Computed values

According to r2SCAN+U, NaFe<sub>3</sub>(SO<sub>4</sub>)<sub>2</sub>(OH)<sub>6</sub> (C2) has a root-mean-square displacement of Na along one axis at 0 K of 0.108 Å, a root-mean-square displacement of Fe along one axis at 0 K of 0.042 Å, a root-mean-square displacement of H along one axis at 0 K of 0.134 Å, a root-mean-square displacement of S along one axis at 0 K of 0.042 Å and a root-mean-square displacement of O along one axis at 0 K of 0.062 Å.

At the r2SCAN level, Ba6Nb2O11 (P1) (remark: signs depend on the cell's orientation) shows a piezo constant e21 of -0.01 C/m2, a piezo constant e22 of 0.18 C/m2, a piezo constant e23 of -0.02 C/m2, a piezo constant e24 of -0.07 C/m2, a piezo constant e25 of 0.00 C/m2 and a piezo constant e26 of 0.03 C/m2.

At the r2SCAN level, MnP-type PtGe (Pnma) shows a TCR at 300 K of 0.35 % per K, a ρ(77 K) of 4.5 μΩ·cm, a 8 nm wire resistivity at 300 K along the best of three axes of 34 μΩ·cm, a current-weighted carrier mean free path ℓ (300 K) of 8.9 nm, a Drude scattering time τ at 300 K of 11 fs and an electronic part of the thermal conductivity at 300 K derived from the electrical resistivity via the W–F law of 33 W m-1 K-1.

According to r2SCAN+U, Co<sub>3</sub>O<sub>4</sub> (Fd-3m) (at 300 K) has a frequency at 50% cumulative lattice thermal conductivity of 99 cm^-1 and a frequency at 90% cumulative lattice thermal conductivity of 260 cm^-1.

At the r2SCAN with spin–orbit coupling level, holes in Mg2CdZn2S5 (I-4m2) shows an absolute Seebeck coefficient S(T = 900 K) at doping level N = 1e+18 cm⁻³ of 782 μV/K, an absolute Seebeck coefficient S(T = 900 K) at doping level N = 1e+19 cm⁻³ of 584 μV/K, an absolute Seebeck coefficient S(T = 900 K) at doping level N = 1e+20 cm⁻³ of 386 μV/K and an absolute Seebeck coefficient S(T = 900 K) at doping level N = 1e+21 cm⁻³ of 198 μV/K.

At the HSE06 with spin–orbit coupling level, free holes in melilite-type Ca<sub>2</sub>ZnGe<sub>2</sub>O<sub>7</sub> shows an absolute Seebeck coefficient S(T = 600 K) at doping level N = 1e+18 cm⁻³ of 780 μV/K, an absolute Seebeck coefficient S(T = 600 K) at doping level N = 1e+19 cm⁻³ of 581 μV/K, an absolute Seebeck coefficient S(T = 600 K) at doping level N = 1e+20 cm⁻³ of 383 μV/K and an absolute Seebeck coefficient S(T = 600 K) at doping level N = 1e+21 cm⁻³ of 186 μV/K.

According to r2SCAN, zircon-type LuPO<sub>4</sub> has a gravimetric heat capacity at constant volume (298 K) of 0.366 J g⁻¹ K⁻¹.

At the r2SCAN+rVV10 and r2SCAN level, GaAlTe3 (Cc) (remark: signs depend on the cell's orientation) shows a piezo constant e31 of 0.05 C/m2, a piezo constant e32 of 0.09 C/m2, a piezo constant e33 of 0.03 C/m2 and a piezo constant e35 of -0.01 C/m2.

According to r2SCAN, NaAg(NO<sub>2</sub>)<sub>2</sub> (Fdd2) has a static dielectric constant of 6.3. In experiments on NaAg(NO2)2 (phase not stated), the static permittivity is 4.5 (298 K, at 9.4 GHz).

According to r2SCAN, Cu<sub>2</sub>P<sub>7</sub> (C2/m) has a root-mean-square displacement of Cu along one axis at 298 K of 0.091 Å and a root-mean-square displacement of P along one axis at 298 K of 0.078 Å.

According to r2SCAN, NdEr3S6 (P21/m) has a F<sub>vib</sub>(50 K) of 34 meV/atom, a F<sub>vib</sub>(100 K) of 30 meV/atom, a F<sub>vib</sub>(200 K) of 13 meV/atom, a F<sub>vib</sub>(298 K) of -16 meV/atom, a F<sub>vib</sub>(600 K) of -145 meV/atom and a F<sub>vib</sub>(1000 K) of -375 meV/atom.

According to r2SCAN, CoNiSi<sub>4</sub> (R-3m) has a √⟨u_c²⟩ of Co at 298 K of 0.061 Å, an rms displacement of Co perpendicular to c at 298 K of 0.059 Å, a √⟨u_c²⟩ of Ni at 298 K of 0.062 Å, an rms displacement of Ni perpendicular to c at 298 K of 0.065 Å, a √⟨u_c²⟩ of Si at 298 K of 0.065 Å and an rms displacement of Si perpendicular to c at 298 K of 0.066 Å.

At the r2SCAN level, Ba2B2O5 (P-1) (remark: without LO-TO splitting) shows a top zone-centre optical mode of 1426 cm^-1.

At the r2SCAN+rVV10 and r2SCAN level, K<sub>2</sub>PdBr<sub>4</sub> (P4/mmm) shows a band center of the strongest IR absorption of 84 cm^-1, an intensity of the strongest IR band of 90.0 km/mol, a total infrared intensity of 337 km/mol and a maximum polar-mode LO frequency ω<sub>LO</sub> of 255 cm^-1.

According to r2SCAN with spin–orbit coupling, GeRuSe (Pmn2<sub>1</sub>) (remark: The undoped crystal's own electrons and holes change the coefficient by 10 μV/K or more up to 10¹⁸ per cm³ at 600 K and up to 10²⁰ at 900 K, and the second set's often at heavier doping and lower temperature too. Those values, of which some even have their sign reversed, hang on the gap, and on giving electrons and holes the same relaxation time. r2SCAN usually makes a gap too narrow. HSE06 gives these bands a gap of 1.10 eV) has an undoped electrical conductivity over relaxation time at 600 K of 0.019 ×10¹⁸ per Ω m s and an undoped electrical conductivity over relaxation time at 900 K of 0.32 ×10¹⁸ per Ω m s.

At the r2SCAN with spin–orbit coupling level, BaSnO2 (P21/c) shows an equilibrium electron-hole pair density of the undoped crystal at 900 K of 1.7e+15 cm⁻³.

According to r2SCAN+U, beta-NiB<sub>4</sub>O<sub>7</sub> has a relative change in cell parameter a (%) for a relative volume change of 1% of 0.24, an axial strain ε<sub>b</sub> (%) at a volume strain of 1% of 0.46 and a % change in c per 1% change in cell volume of 0.30.

At the r2SCAN level, MgNb2S4 (Pnnm) (at 600 K) shows a Λ<sub>median</sub> of heat-carrying phonons of 21 nm, a median phonon group velocity (heat-carrying modes) of 3.5 km/s and a median relaxation time of heat-carrying phonons of 6.0 ps.

At the r2SCAN with spin–orbit coupling level, Sn<sub>2</sub>As<sub>2</sub>Te<sub>5</sub> (P-3m1) (remark: The undoped crystal's own electrons and holes change the coefficient by 10 μV/K or more up to 10¹⁹ per cm³ at 300 K, up to 10²⁰ at 600 K and up to 10²⁰ at 900 K, and the second set's often at heavier doping and lower temperature too. Those values hang on the gap, and on giving electrons and holes the same relaxation time. r2SCAN usually makes a gap too narrow. HSE06 gives these bands a gap of 0.13 eV) shows an undoped electrical conductivity over relaxation time at 300 K of 1.4 ×10¹⁸ per Ω m s, an undoped electrical conductivity over relaxation time at 600 K of 6.5 ×10¹⁸ per Ω m s and an undoped electrical conductivity over relaxation time at 900 K of 14 ×10¹⁸ per Ω m s.

According to r2SCAN, BiGeF<sub>7</sub> (P2<sub>1</sub>) has a root-mean-square displacement of Bi along one axis at 0 K of 0.032 Å, a root-mean-square displacement of Ge along one axis at 0 K of 0.036 Å and a root-mean-square displacement of F along one axis at 0 K of 0.067 Å.

At the HSE06 with spin–orbit coupling level, Ge<sub>3</sub>AsP<sub>2</sub> (C2/m) shows an undoped electrical conductivity over relaxation time at 600 K of 0.00024 ×10¹⁸ per Ω m s and an undoped electrical conductivity over relaxation time at 900 K of 0.015 ×10¹⁸ per Ω m s.

At the HSE06 with spin–orbit coupling level, electrons in Bi3InS6 (Cmc21) shows an absolute Seebeck coefficient S(T = 300 K) at doping level N = 1e+18 cm⁻³ of -544 μV/K, an absolute Seebeck coefficient S(T = 300 K) at doping level N = 1e+19 cm⁻³ of -348 μV/K, an absolute Seebeck coefficient S(T = 300 K) at doping level N = 1e+20 cm⁻³ of -169 μV/K and an absolute Seebeck coefficient S(T = 300 K) at doping level N = 1e+21 cm⁻³ of -45 μV/K.

At the r2SCAN level, Hf<sub>2</sub>Pd<sub>2</sub>GaSb (I-42d) shows a F<sub>vib</sub>(50 K) of 26 meV/atom, a F<sub>vib</sub>(100 K) of 22 meV/atom, a F<sub>vib</sub>(200 K) of 1 meV/atom, a F<sub>vib</sub>(298 K) of -31 meV/atom, a F<sub>vib</sub>(600 K) of -173 meV/atom and a F<sub>vib</sub>(1000 K) of -422 meV/atom.

According to r2SCAN, B2 ZrRu has a highest phonon energy ħω_max of 35 meV.

According to r2SCAN, CaLaMgTaO6 (Pc) (remark: without LO-TO splitting) has a top zone-centre optical mode of 777 cm^-1.

According to r2SCAN+U, ZnNi<sub>4</sub>O<sub>5</sub> (C2/m) has a root-mean-square displacement of Zn along one axis at 298 K of 0.069 Å, a root-mean-square displacement of Ni along one axis at 298 K of 0.061 Å and a root-mean-square displacement of O along one axis at 298 K of 0.070 Å.

At the r2SCAN level, cubic ZrOS shows a maximum polar-mode LO frequency ω<sub>LO</sub> of 626 cm^-1.

According to HSE06 with spin–orbit coupling, n-type carriers in Ag<sub>2</sub>As<sub>3</sub> (C2/m) has an absolute Seebeck coefficient S(T = 600 K) at doping level N = 1e+18 cm⁻³ of -551 μV/K, an absolute Seebeck coefficient S(T = 600 K) at doping level N = 1e+19 cm⁻³ of -358 μV/K, an absolute Seebeck coefficient S(T = 600 K) at doping level N = 1e+20 cm⁻³ of -177 μV/K and an absolute Seebeck coefficient S(T = 600 K) at doping level N = 1e+21 cm⁻³ of -46 μV/K.

At the r2SCAN level, Sr<sub>5</sub>B<sub>4</sub>TeO<sub>14</sub> (P4/mnc) shows an α<sub>e</sub> of 4.59, an electron polaron binding energy of 216 meV, a polaron mass for electrons of 2.9 mₑ, a hole Fröhlich coupling constant of 8.47 and an effective LO phonon energy ħω_LO of 44 meV.

According to r2SCAN, BaRhSbO<sub>6</sub> (P312) has a gravimetric heat capacity at constant volume (298 K) of 0.374 J g⁻¹ K⁻¹.

According to r2SCAN, TaPtGa (F-43m) (at 600 K) has a cubic force at classical thermal amplitudes (% of harmonic) of 18, a percent of heat-carrying phonon scattering due to four-phonon processes of 8 and a 100 × κ<sub>C</sub>/(κ<sub>P</sub> + κ<sub>C</sub>) of 1.

According to r2SCAN+U and HSE06, h-YMnO<sub>3</sub> (P6<sub>3</sub>cm) has an ε<sub>∞</sub> of 4.49, an ε<sub>0</sub> − ε<sub>∞</sub> of 13.5, a refr. index of 2.12, a refractive index anisotropy (Δn) of 0.088, a reflectance R (hν < E<sub>g</sub>) of 0.129 and an α<sub>e</sub> of 7.99 Å³ per formula unit. As measured, YMnO3 (P63cm) has a refractive index of 4 (hexagonal, far infrared, 15 to 50 cm-1, far-infrared transmission).